First-principles data

When the (10-10) surface of Pt3Sn (P63/mmc) (9.8 Å film) is calculated with DFT-LDA, the work function Φ is 4.95 eV.

When TiMoSi4(001) (C2/m, monoclinic) (14.1 Å film) is calculated with DFT (PBEsol), the work function Φ is 4.32 eV.

We ran DFT (PBEsol) on a (010) surface slab of Zr2O (about 8 Å thick) and found that its work function Φ is 3.82 eV.

When Au4Sn2Bi3(010) (C2/m, monoclinic) (4.2 Å film) is calculated with DFT (PBEsol), the work function Φ is 4.40 eV.

We ran r2SCAN meta-GGA on NbCoNiAl(110) (F-43m, cubic) (6.3 Å film) and found that its work function Φ is 4.37 eV.

When TaWN(100) (P4/nmm, tetragonal) (6.1 Å film) is calculated with r2SCAN meta-GGA, the work function Φ is 3.80 eV.

We ran rev-vdW-DF2 on a (100) surface slab of MgLaIrGe2 (about 12 Å thick) and found that its work function Φ is 3.72 eV.

We ran PBEsol+D3(BJ) on I substituting for Se (site 1 of 7) in a sheet of In2Ga6Se7S (1 in 14) (remark: doubtful) and found that its work function Φ is 4.19 eV.

We ran DFT (PBEsol) on LaNiBN(100) (P4/nmm, tetragonal) (7.4 Å film) and found that its work function Φ is 3.03 eV.

We ran r2SCAN meta-GGA on BaMnRuP2(100) (I-4m2, tetragonal) (7.8 Å film) and found that its work function Φ is 3.81 eV.

When Fe5GaAl4(110) (P4/mmm, tetragonal) (4.0 Å film) is calculated with DFT (PBEsol), the work function Φ is 4.50 eV.

We ran DFT (PBEsol) on the (10-10) surface of In2AlAs3 (P-3m1) (6.8 Å film) and found that its work function Φ is 4.23 eV.

When the (001) surface of Ta3Al2C (P4132) (3.5 Å film) is calculated with r2SCAN meta-GGA (remark: doubtful), the work function Φ is 3.97 eV.

When the (001) surface of V4Rh (C2/m) (10.5 Å film) is calculated with HSE06 hybrid DFT, the work function Φ is 3.80 eV.

We ran HSE06 hybrid DFT on a (100) surface slab of Y8Ti (about 10 Å thick ({110} on the underlying cubic axes)) and found that its work function Φ is 3.09 eV.

We ran SCAN+rVV10 on the (001) surface of Mg6Ga5Al (Immm) (19.2 Å film) and found that its work function Φ is 3.86 eV.

When CaLaPd4Ge2(11-20) (P-6m2, hexagonal) (10.9 Å film) is calculated with HSE06 hybrid DFT, the work function Φ is 3.66 eV.

We ran optB88-vdW on a two-dimensional (2D) nanosheet of Pd5BiSe2 and found that its work function Φ is 4.82 eV.

When BaCu4As2(10-10) (R-3m, rhombohedral) (6.0 Å film) is calculated with WC, the work function Φ is 3.31 eV.

We ran DFT (PBEsol) on Fe7Pt6(10-11) (R-3m, rhombohedral) (12.2 Å film) and found that its work function Φ is 4.96 eV.

When a two-dimensional (2D) nanosheet of HfTa2TiSe8 is calculated with HSE06 hybrid DFT (remark: doubtful: the cell's symmetry or starting geometry may have kept it from a lower structure), the work function Φ is 5.10 eV.

We ran r2SCAN meta-GGA on La3PtCu(010) (C2/m, monoclinic) (6.1 Å film) and found that its work function Φ is 2.83 eV.

When the (100) surface of LaTi2Rh2 (I4/mmm) (4.3 Å film) is calculated with TM, the work function Φ is 3.63 eV.

We ran r2SCAN meta-GGA on CoPtSi2(001) (P2_1, monoclinic) (14.1 Å film) and found that its work function Φ is 5.04 eV.

When Nb5In(101) (P4/mmm, tetragonal) (9.6 Å film) is calculated with HISS, the work function Φ is 3.54 eV.

When Ti3Mo2Zn(101) (P4/mmm, tetragonal) (9.0 Å film) is calculated with HSE06 hybrid DFT, the work function Φ is 3.26 eV.

We ran DFT-LDA on Y4ZnGa3(010) (Imm2, orthorhombic) (10.7 Å film) and found that its work function Φ is 3.53 eV.

We ran r2SCAN meta-GGA on the (100) surface of Y2Ni2Cu3 (C2/m) (8.8 Å film) and found that its work function Φ is 3.04 eV.

We ran HSE06 hybrid DFT on MgScNi(101) (P4/mmm, tetragonal) (9.1 Å film) and found that its work function Φ is 3.56 eV.

We ran r2SCAN meta-GGA on the (100) surface of Fe8Pt (I4/mmm) (4.3 Å film) and found that its work function Φ is 3.78 eV.

When a two-dimensional (2D) nanosheet of RhMn3Te8 (R-3m, rhombohedral) (2 layers) is calculated with r2SCAN+rVV10, the work function Φ is 5.03 eV.

When a (110) surface slab of CrIr4 (about 8 Å thick ({210} on the underlying cubic axes)) is calculated with PBEsol+SOC, the work function Φ is 5.07 eV.